Simulation summary

formula; symmetry; case; method; remark; result
zirconium trisulphide; Cmcm, no. 63; at p = 3 GPa; HSE06+D3; -; effective mass of electrons 0.71 m_e
Ba3O; Cmme, no. 67; -; DFT-LDA; -; electronic density of states near the Fermi level (within about 0.2 eV) 1.196 states/eV per atom
C6H14Cl4CoAs2; P2_1/c, no. 14; -; HSE06+D3; -; largest atomic spin magnetic moment 2.638 Bohr magnetons
ordered Sr0.75Ca0.25ZnO2; Pm, no. 6; -; vdW-DF2; doubtful; directional harmonic mean hole mass ⟨1/mh*⟩⁻¹ 1.290 m_e
Hf5Fe; C2/m, no. 12; +1.5% strain applied along the [001] axis; MACE-MPA-0 (machine-learned potential); -; atomic volume 20.0 Å3/atom
Ga2AlAs3; I-4m2; -1.2% biaxial strain in the (001) plane; GW (G0W0 from PBE); -; calculated lowest direct bandgap 1.846 eV
perovskite cadmium metatitanate; Pnma, no. 62; -1.6% strain applied along the [001] axis; GW (G0W0 from PBE); -; "strong-absorption onset (α = 10 μm⁻¹) 4.033 eV; 589 nm reflectivity 17.61 %; 589 nm refractive index 2.446; k at 589 nm 0.000; 193 nm refractive index 1.815; k at 193 nm 1.110"
TaHgCu; P4/nmm, no. 129; -; DFT (PBEsol); -; atomic volume 16.8 Å3/atom
beta-indium(II) selenide; -; -; PET-MAD-S 1.6+D3(BJ) (machine-learned potential); -; atomic volume 29.4 Å3/atom
HfZrTi2S4Se4; C2/m; at 4 GPa; SCAN+rVV10; -; atomic volume 20.5 Å3/atom
HfOSe; P4/nmm, no. 129; -2.25% biaxial strain parallel to (110), zero out-of-plane strain; WC; -; calculated lowest direct bandgap 0.569 eV
anti-CdI2-type Ti2O; P-3m1; -1% uniaxial strain along [1-100]; CHGNet 0.3.0 (machine-learned potential); -; "energy relative to the unstrained structure 0.257 meV/atom; σ_uniaxial (tensile > 0) -0.616 GPa"